[PBEsol] CdHgS4Tl4 (P2/m): mean distance from the S site to its first shell of neighbours = 2.353 Å
[HSE06] Bi2Ge2S5 (Cm): mean distance from the S site to its first shell of neighbours = 2.829 Å
[r²SCAN] HfS6Ti2 (C2/m): mean distance from the S site to its first shell of neighbours = 2.433 Å
[r²SCAN+D3(BJ)] Sc2BiSbS6 (Cm): mean distance from the S site to its first shell of neighbours = 2.711 Å
[r²SCAN+D3(BJ)] IrS4Sn (P2/m): mean distance from the S site to its first shell of neighbours = 2.454 Å
[HSE06] Pb2S3 (P21/c): mean distance from the S site to its first shell of neighbours = 2.703 Å
[r²SCAN+D3(BJ)] Bi2In2Sb2S9 (C2/m): mean distance from the S site to its first shell of neighbours = 2.762 Å
[HSE06] MgSbS2I (C2/m): mean distance from the S site to its first shell of neighbours = 2.740 Å
[HSE06+D3] 2,5-dithiobiurea (P21/c): mean distance from the S site to its first shell of neighbours = 1.674 Å
[r²SCAN] Ag6AsPS8 (Pm) (remark: doubtful: the result may have an error that comes from the set-up or the analysis): mean distance from the S site to its first shell of neighbours = 2.381 Å
[r²SCAN] CS8Si3 (C2): mean distance from the S site to its first shell of neighbours = 2.036 Å
[r²SCAN+D3(BJ)] C7H8S (P21): mean distance from the S site to its first shell of neighbours = 1.348 Å
[r²SCAN+D3(BJ)] C14H10N4S4 (C2/m): mean distance from the S site to its first shell of neighbours = 1.696 Å
[r²SCAN+rVV10] MoS4Sn (Cm): mean distance from the S site to its first shell of neighbours = 2.485 Å
[rVV10] C4H8N12S6 (P21/c): mean distance from the S site to its first shell of neighbours = 1.711 Å
[PBEsol] TiNbS4 (C2/m): mean distance from the S site to its first shell of neighbours = 2.405 Å